Computed values

| Crystal | Space group | Theory | Result |
|---|---|---|---|
| Ga1 I2 Na1 | No. 123 | HSE | computed Eg 1.86 eV |
| Ca1 Mn2 O4 Sb1 | No. 15 | r2SCAN+U | elastic stiffness constant C11 247 GPa; elastic stiffness constant C12 120 GPa; elastic stiffness constant C13 82.0 GPa; elastic stiffness constant C22 186 GPa; elastic stiffness constant C23 70.8 GPa; elastic stiffness constant C33 131 GPa |
| Ag1 Cl12 Mn5 | No. 12 | r2SCAN+U+rVV10 | nearest-neighbour Ag–Cl distance 2.47 Å; nearest-neighbour Mn–Cl distance 2.49 Å |
| Rb3La2PuO6 | C2/m | r²SCAN | DOS effective mass md* of the conduction band 1.2 m₀; effective density of states in the conduction band at room temperature 3.4e+19 per cm³; energy of the next same-spin conduction band above the lowest conduction band 0.02 eV; m*_DOS,h 21 m₀; effective density of states at the valence band edge at room temperature 2.3e+21 per cm³; energy offset ΔE to the next same-spin valence band 0.11 eV |
| Y6TcO12 | R-3 | r²SCAN | nearest-neighbour Tc–O distance 1.93 Å; nearest-neighbour Y–O distance 2.18 Å |
| Al4 Ba1 Ir1 | No. 51 | r²SCAN | principal component of the electric field gradient at the barium site -7.92 ×10²¹ V/m²; asymmetry parameter η of the Ba EFG tensor 0.64; Ba quadrupolar coupling magnitude 45.2 MHz; Ba NQR frequency ν_NQR (highest line) 24.1 MHz |
| Fe1 Lu1 O6 Te1 | No. 163 | r2SCAN+U | energy offset ΔE to the next same-spin valence band 0.00 eV |
| Cu1 Sb2 Sn1 | No. 122 | r2SCAN+rVV10 | formation energy per atom 0.08 eV per atom |